DFT results

monoclinic BiInO8V2 (P2/c, #13), m/n superlattice, m = 2, n = 2; sX-LDA; calculated band gap 2.46 eV
LaIrAs (I41md); GGA-PBEsol; calculated band gap 0.00 eV; vs experiment: band gap 0 eV (a metal, no gap)
orthorhombic CoHfNiZr (Amm2, #38); HSE06 hybrid DFT; calculated band gap 0.00 eV
monoclinic Ag4GeS2SiTe4 (Cm, #8), m/n superlattice, m = 2, n = 2; B3LYP; calculated band gap 1.20 eV